Computed values

Q: What does r2SCAN give for a (0 1 0)-oriented surface of manganese iron germanide (MnFeGe) (#59) (3.8 Å thin film)?
A: The max. atomic spin moment m_s is 4.018 Bohr magnetons.

Task: estimate the r2SCAN result for a F dopant on an O site (next to 1 V) in FeVO₄ (iron orthovanadate) (#74) (1 out of 16).
Answer: cell length a 5.946 Å, lattice parameter b 6.178 Å, c 6.713 Å, avg. dopant–NN distance 1.974 Å and ΔV/V (per-atom volumes) -0.426 %

Q: What does evGW@r2SCAN give for lanthanum tantalum niobium oxide (La₂TaNbO₈) (#3)?
A: The calculated largest spacing between adjacent energy levels near the Fermi level is 6.129 eV and the calculated E_LUMO − E_HOMO is 6.129 eV.

Q: What does optB88-vdW give for the (010) surface of HfZrCu3 (Cmcm) (12.6 Å film) (remark: doubtful: it includes the strain energy of another functional's geometry)?
A: The surface energy σ is 1.94 J m⁻².